First-principles data

| crystal | method | remark | calculated slab gap [eV] |
|---|---|---|---|
| amorphous SiO2/largely crystalline HfO2 with an oxide layer of 75% Ba and 25% Cs | r²SCAN with HSE06's opening | a learned potential made the glass | 4.355 |